Sr$_{2}$CuO$_{4}$(001) surface (I4/mmm), 6.2 Å film by DFT (PBE) => surface energy 0.51 J/m^2